Simulation summary

compound & space group & case & functional & plasma energy of the free electrons [eV] \\
\hline
Pt2RbB2 & C2/m & wavelength: 633, thickness: 10 & PBEsol, from the optical spectrum & 3.29 \\
BaTl5 & P6/mmm & wavelength: 250, thickness: 10 & PBEsol, from the optical spectrum & 5.96 \\
ScMgAu2 & Fm-3m & wavelength: 633, thickness: 10 & PBEsol, from the optical spectrum & 6.55 \\
NiYbH3 & Pm-3m & wavelength: 633, thickness: 10 & r²SCAN, from the optical spectrum & 3.90 \\
Ga2Pd2Sr & I4/mmm & - & r²SCAN, from the optical spectrum & 5.75 \\
TlHgPd2 & Fm-3m & wavelength: 633, thickness: 10 & PBEsol, from the optical spectrum & 7.17 \\
NbZr2CN2 & P3m1 & wavelength: 800, thickness: 10 & PBEsol, from the optical spectrum & 6.53 \\
ZnPdMg & P4/nmm & wavelength: 800, thickness: 10 & PBEsol, from the optical spectrum & 6.63 \\
Pd2MgCa & Fm-3m & - & r²SCAN, from the optical spectrum & 6.53 \\
TaCaN2 & Fd-3m & wavelength: 555, thickness: 200 & PBEsol, from the optical spectrum & 4.39 \\
Y4S5 & I4/m & - & r²SCAN, from the optical spectrum & 4.00 \\
LiMg2Pt & Fm-3m & wavelength: 800, thickness: 10 & PBEsol, from the optical spectrum & 6.75 \\